near-interface V_O–H complex for a-Al<sub>2</sub>O<sub>3</sub> on ZnO(11-20), at a depth of 0.5 Å in the ZnO from interface 1; DFT-HSE06 (remark: one site in one model; the passivant doesn't stay bonded at the defect; its depth differs with its charge; not checked against measurements); H binding energy, E<sub>F</sub> at the valence band top of ZnO, reference interstitial H 5.5 Å into ZnO, positive when bound 1.22 eV; energy gained by moving H from an interstitial site 5.5 Å into ZnO to the bound site, E<sub>F</sub> at the gap centre of ZnO 1.22 eV